First-principles data

* structurally rearranged model of a-Si₃N₄ with F and NH species, one impact of a neutral 50 eV Ar atom, incident at 55° from the normal, on a line that passes 0.90 Å from H 0.7 Å above the top and 0.89 Å from N at the top, slab at 0 K: r2SCAN molecular dynamics (remark: not checked against measurements; one trajectory, not a mean; a learned potential made the glass) number of the slab's bonds left broken between the atoms that remain, after relaxing 0.00
* cobalt silicide CoSi₂ [Fm-3m], cadmium diffusion by exchange with a vacancy, occupying the Si lattice site, associated with a missing Si atom: optB86b-vdW on r2SCAN geometries (remark: not checked against measurements; a structure wasn't relaxed in its final electronic state; activation energies built on it missed their lab check) migration barrier in all three dimensions 1.54 eV, highest transition-state energy among the impurity hops, referenced to the ground-state impurity–vacancy complex 1.54 eV
* Ru grain-boundary diffusion in fcc Ir along the Σ5 (210)[001] symmetric tilt boundary: PBEsol (remark: the same calculation in r2SCAN missed its lab check; not relaxed in its magnetic state) energy of the segregated solute minus that at its most stable site in bulk Ir -0.02 eV
* surface reaction SiH₃Cl* → SiH₂Cl* + H* on CsCl-type RuSi (110), Ru/Si-terminated, carrying 7.2 Cl per nm² beforehand, periodic surface cell of 0.97 square nanometres: harmonic transition-state theory on rev-vdW-DF2 (remark: this method missed its lab check on clean surfaces' barriers; the surface itself rearranges; the layer rearranges into a higher form than its reference, and a lower one may exist) base-10 logarithm of the per-site reverse rate constant in s⁻¹ at 300 °C and unit coverages 10.3, log10 of the reactive sticking probability at 300 °C, assuming no blocking by the layer -0.1
* AlP (F-43m) at 6.25% Be occupancy of the Al site (1.5×10²¹ Be atoms per cm³), regularly spaced neutral dopants, constrained to the pristine r2SCAN cell, no SO coupling: HSE06 on r2SCAN geometries (remark: not checked against measurements) doping-induced valence band edge shift (aligned at the host cores) 0.172 eV, unfolded weight at the valence band edge Ev 98 %, Be share of the VB edge 1.6 %, change in CBM energy due to doping, with the host atom cores as reference 0.131 eV, conduction-band-edge spectral weight after doping 100 %, percentage contribution of beryllium to the conduction band minimum (CBM) 1.9 %
* molybdenum phosphide MoP [P-6m2], dissolved Re, chemical potentials bounded by the elemental phases or spontaneous vacancy formation, competing compounds not considered: optB86b-vdW on r2SCAN geometries (remark: not checked against measurements) equilibrium interstitial diffusion activation energy Q in the Mo-rich limit, measured from its lowest-energy site 7.19 eV, equilibrium interstitial diffusion activation energy Q in the P-rich limit, measured from its lowest-energy site 8.56 eV
* 4H-SiC [P63mc], Sc on Si's site next to vanadium (V, which isn't a vacancy) on Si's site, on the quasi-cubic site of Si and the quasi-cubic site of Si, net spin 1 μB at charge +1 and 0 μB at charge 0, in a metastable form at charge 0: HISS (remark: such values missed their lab check) E_rel (q = +1, from the q = 0 geometry) 0.49 eV, dimensionless Huang–Rhys coupling constant S for the defect relaxing in charge state +1 from its charge 0 geometry 8.1, effective harmonic phonon energy of the q = +1 potential energy curve in the +1/0 configuration coordinate diagram 54 meV, E_rel (q = 0, from the q = +1 geometry) 0.53 eV, dimensionless Huang–Rhys coupling constant S for the defect relaxing in charge state 0 from its charge +1 geometry 8.6, effective harmonic phonon energy of the q = 0 potential energy curve in the +1/0 configuration coordinate diagram 56 meV
* o-HfO₂ [Pca2₁], pair made of a magnesium substitutional on hafnium and a tantalum substitutional on hafnium, charge 0, spin 1/2, about C1 symmetry, nucleus: O with 2 Hf at 1.99 to 2.08 Å and 1 Mg at 2.14 Å, 2.66 Å from the atom with the most spin: HSE06 (remark: this charge is never the stable one; the electron may be partly the host's own) a_iso(¹⁷O) -6.42 MHz, anisotropic ¹⁷O hyperfine coupling constant b (A∥ = a + 2b) -6.44 MHz, electric quadrupole interaction constant eQV_zz/h of O-17 -1.16 MHz, asymmetry parameter η 0.52, Voronoi spin population of the atom 0.035 electrons, spin-up minus spin-down s occupation in the atom's PAW sphere 0.001 electrons
* NH-terminated TiN(111) (1 ML of NH on the sites of the next N layer), C atom (in C6H18N3Ti; bonded to 3 H and N; one of 2 alike) of the adsorbed product of the step N-Ti(NEtMe)3* + NH3 → N-Ti(NH2)(NEtMe)2* + HNEtMe (earlier: Ti(NEtMe)4 binds at N-H and loses NEtMe as HNEtMe), adsorption density 1.08 nm⁻²: r2SCAN ΔSCF on r2SCAN+rVV10 geometries (remark: its lab check passed, but had no case like this; an idealized termination; the product may have lower forms; the hole is probably overscreened in this small cell) C 1s core-level binding energy (CLBE, Fermi-level reference, aligned to one measured peak) 285.91 eV
* gas-phase oxidative addition Cu(hfac) + N2H4 → Cu(hfac)(NH2)2, hfac: hexafluoroacetylacetonate: ωB97X-D3(BJ) (remark: spin-contaminated) activation entropy at 298 K and 1 bar relative to the separated reactants on the singlet surface -161.9 J/(mol K), ΔZPE‡ (singlet, relative to separated reactants) -5.4 kJ mol⁻¹
* melt-quenched amorphous InGaZnO₄ (quench rate 3 K/ps), O atom (bonded to 3 In and 1 Ga; 2.87 Å from the defect) at an O vacancy (charge 0; the missing O was bonded to 1 In, 1 Ga and 1 Zn; nearest metals Zn at 1.5 Å, In at 1.6 Å, Ga at 2.6 Å, Ga at 3.3 Å and In at 3.7 Å): r²SCAN (remark: not checked against measurements; a learned potential made the glass; with the core hole its sign may differ) O 1s binding energy shift in the initial-state approximation, relative to the O mean in the pristine film -0.07 eV, change in the atom's initial-state O 1s binding energy on introducing the defect -0.13 eV
* HfSiO₄ [I4₁/amd], boron substitutional on silicon, total magnetization (μB): 2 for q = +1, 1 for q = 0: HISS (remark: the same atoms are lower as another defect) offset ΔQ of the potential energy curve minima for charge states +1 and 0 3.45 amu^½ Å, largest atomic displacement between the +1 and 0 charge states 0.39 Å
* Si–Br bond-breaking reaction of Si(SiH₃)₃–Br, a cluster model for Si following halogen-based etching, with HF₂⁻(aq), 4 extra explicit H2O, [etchant] = 1 M, associative pathway: PBE0-D3(BJ)/SMD//B3LYP-D4 (remark: this method missed its lab check; rough, as its top isn't a saddle) activation free energy at 25 °C (largest rise from the reactants or any earlier minimum) 26.1 kJ mol⁻¹, log₁₀(k_TST/s⁻¹) per bond (25 °C, [etchant] = 1 M) 8.2
* amorphous ternary oxide containing gallium and zinc in a mole ratio of 1 to 2, Ga atom (bonded to 4 O at 1.82 to 1.92 Å), defect-free, melt-quenched sample 3: HSE06 on r2SCAN geometries (remark: such values missed their lab check; a learned potential made the glass) quadrupole interaction constant C_Q of the ⁷¹Ga nucleus 22.5 MHz
* Rh(hfac)(CO)2 adsorbed on Rh(211) precovered with 5.6 CH3 per nm², 1.78 nm² cell, hfac: hexafluoroacetylacetonate: rev-vdW-DF2 (remark: this method missed its lab check on clean surfaces) adsorption energy (negative values indicate binding) -1.87 eV, adsorption energy difference from the bare surface (positive if weaker) 2.02 eV
* F-covered α-cristobalite SiO₂(101), 4.9 F per nm², ligand transfer F* + CF3COOH → CF3COO* + HF, which hands CF3COO to a top Si atom (originally bonded to 3 O and 1 F), in-plane supercell area: 1.63 nm2: r2SCAN+rVV10 zero-point energy contribution to the activation energy from the adsorbed state -0.07 eV, ZPE correction to ETS (referenced to separated reactants) -0.04 eV, ΔZPE of adsorption before reaction 0.03 eV, change in zero-point energy from the separated reactants to the separated products -0.09 eV
* Ru at the coincidence interface of Mo(110) with Ru(0001), one solute atom per 1.05 nm², matched at 15:16 surface cells, rotated by 24.7°, Ru strained by 3% and 0.9%: RPBE (remark: the same calculation in r2SCAN missed its lab check; an idealized interface, with no sites tried inside the Ru) Rice-Wang ΔW_sep per solute, solute retained on the cleaved Ru surface (< 0 embrittling) 0.99 eV
* monoclinic Ga₂O₃, pair made of a germanium substitutional on gallium and a magnesium substitutional on gallium, q = +1, S = 1/2, 4-fold and 6-fold coordinated Ga sites with mean O–Ga distances of 1.84 and 2.00 Å, approximate C1 symmetry: r2SCAN on HSE06 geometries total gallium spin population -0.03 electrons, total germanium spin population 0.00 electrons, total magnesium spin population 0.00 electrons, total oxygen spin population 1.03 electrons
* GeF₃-NHGe(OH)₃ + H₂O₂ reaction (aq, Ge–N cleavage, O–O retained, cluster model of oxidized Ge nitride surface), 3 extra explicit H2O, [etchant] = 1 M, associative pathway: ωB97M-V/SMD//B3LYP-D4 (remark: this method missed its lab check; the change with temperature is unreliable; rough, as its top isn't a saddle) ΔG‡ at 80 °C (maximum rise in G from the reactants or any prior on- or off-path minimum) 52.3 kJ mol⁻¹, log₁₀(k_TST/s⁻¹) per bond (80 °C, [etchant] = 1 M) 5.1
* isolated slab with 2 metal-atom layers built from bulk antipolar Pbca ZrO₂ in the (100) orientation, hkl relative to a 10.1 Å × 5.3 Å × 5.1 Å cell, unpassivated: LDA on r2SCAN+rVV10 geometries (remark: not checked against measurements; it may have no barrier to the lower form; only metastable) surface energy (mean of both faces) 1.79 J m-2, E_rel (reference: bulk monoclinic P21/c) 1518.7 meV per cation, absolute vacuum-level difference between the two surfaces 0.00 eV
* monoclinic (P21/c) HfO2 with N on 3.12% of the anion sites and compensating vacancies on 1.56% of the O sites, clamped to the polar phase's (001) plane at 0% biaxial strain, in its own lowest orientation, Hf32O61N2 cell: r2SCAN+rVV10 average Born effective charge of Hf 5.10 e, average Born effective charge of N -3.07 e, average Born effective charge of O -2.57 e
* wurtzite GaN [P63mc], Zn on Ga's site next to a vacancy of N, charge +1, spin 1/2, about Cs symmetry, nucleus: Zn with 3 N at 1.95 to 1.96 Å, part of the defect, 3.5 Å from the atom with the most spin: PBEsol on HSE06 geometries (remark: this charge is never the stable one; the isotropic part lacks core polarization) isotropic hyperfine coupling constant of ⁶⁷Zn 0.47 MHz, axial hyperfine parameter b(⁶⁷Zn) (where A∥ = a + 2b) 3.46 MHz
* MoO(OH)Cl2 adsorbed on Mo/Si-terminated tetragonal MoSi2(110): rev-vdW-DF2 d_min(Mo–Si), adsorbate Mo to surface Si 2.48 Å, shortest bond from adsorbate Mo to surface Mo 2.88 Å, d_min(Cl–Mo), adsorbate Cl to surface Mo 2.95 Å, d_min(O–Mo), adsorbate O to surface Mo 2.07 Å, d_max(Mo-Cl) within the adsorbate 2.48 Å, d_max(Mo-O) within the adsorbate 2.10 Å
* the reaction AlH3(N(CH3)3)* → AlH2(N(CH3)3)* + H* on Al/Sc-terminated Al3Sc(111) precovered with 2.5 (MeCp) per nm², 2.03 nm² cell: harmonic transition-state theory on r2SCAN+rVV10//rev-vdW-DF2 (remark: the same calculation in rev-vdW-DF2 missed its lab check on clean surfaces' barriers; the surface itself rearranges; the layer rearranges into a higher form than its reference, and a lower one may exist; it may split as it lands; may include a further rebuilding of the surface; may be too fast, as any rise to the separated fragments isn't counted) log10(kf/s⁻¹) at 200 °C 10.0, log10(kf/s⁻¹) at 300 °C 10.4, log10(kf/s⁻¹) at 400 °C 10.6
* bare Ru(0001), band of the Ta-Cl stretch of Cl bonded to Ta (one mode per cell) at the reacting site after the step TaCl5 → TaCl4* + Cl*, 1.0 nm² cell: r2SCAN+rVV10 (remark: not checked against measurements; the product may have lower forms) IR band intensity per simulation cell (electric field along the surface normal) 18 km/mol
* diamond cubic Si [Fd-3m], As on Si's site next to Pt on Si's site, net spin 1 μB at charge 0 and 2 μB at charge -1: DD-r2SCAN + one-dimensional multiphonon theory with HSE06 coupling (remark: the spin is unsure; such values missed their lab check badly, and real capture can be far faster) direct multiphonon electron capture cross-section at 300 K, charge state 0 1.9e-15 cm²
* PdSi [Pnma], MnP-type structure, axes b < a < c, in tension along [010], other stresses relaxed: r²SCAN dilatation at 1% applied strain in tension 0.2 %, dilatation at 2.5% applied strain in tension 0.6 %, dilatation at 5% applied strain in tension 1.3 %, dilatation at 7.5% applied strain in tension 1.9 %, dilatation at 10% applied strain in tension 2.5 %, dilatation at 12.5% applied strain in tension 3.1 %
* CF₂ on GaAs(110) with full OH coverage of the top Ga atoms and full H coverage of the top As atoms (one per atom), molecular adsorption, coverage 0.74 nm⁻²: rev-vdW-DF2//r2SCAN+rVV10 (remark: not checked against measurements; the surface is metastable, as it has a lower form; at best metastable, as a reacted form is lower in r2SCAN+rVV10; a bond of the surface opens) E_ads (negative for stable adsorption) -1.01 eV
* hydroxylated α-Al₂O₃ (0001) facet with bridge-bonded OH at a surface concentration of 15.3/nm², Si atom (in a molecule with no bond to the surface; bonded to 2 H and 2 N) of intact adsorbed SiH2(NHtBu)2, adsorption density 0.73 nm⁻²: r2SCAN+rVV10 r(Si-H) 1.49 Å, shortest Si-N bond distance 1.70 Å, length of the longest silicon–nitrogen bond 1.74 Å, height above the topmost non-hydrogen atom of the adsorbate-free surface 3.4 Å
* tantalum arsenide TaAs [I4₁md], free-standing 2.34 nm thick (001) film, 16-atomic-layer slab, asymmetrically terminated, topmost layer Ta: PBEsol on rescaled r2SCAN geometries (remark: not checked against measurements; the relaxation wasn't fully converged) formation energy per atom relative to the parent bulk crystal at 0 K 0.219 eV/atom, surface excess energy based on nominal area at 0 K 2.39 J m-2
* VN [P-6m2], Sc on V's site: r²SCAN (remark: not checked against measurements) heat of solution of scandium (references: bulk Sc and bulk V) 1.14 eV
* Ru2Al3 [I4/mmm], B migration by the interstitial mechanism, in the fastest direction, within the (001) plane: r2SCAN+rVV10 + harmonic transition-state theory on rescaled r2SCAN geometries and vibrations (remark: not checked against measurements) log₁₀[D(100 °C)/(m² s⁻¹)] -30.9, log₁₀[D(400 °C)/(m² s⁻¹)] -19.9, log₁₀[D(800 °C)/(m² s⁻¹)] -14.7, effective activation energy of diffusivity, −kB d(ln D)/d(1/T), at 400 °C 1.83 eV, common logarithm of the diffusion frequency factor D₀ in m²/s at 400 °C -6.1